First-principles data

## LaMnAgGe2 (I-4m2, No. 119)
r2SCAN results
E_f: -0.56 eV per atom

## PdAu2 (C2/m, No. 12)
r2SCAN results
E_f: -0.10 eV per atom

## AgAu6Ga2 (Amm2)
r2SCAN results
E_f: -0.04 eV per atom

## NiCu8 (I4/mmm, No. 139)
r2SCAN results
E_f: 0.01 eV per atom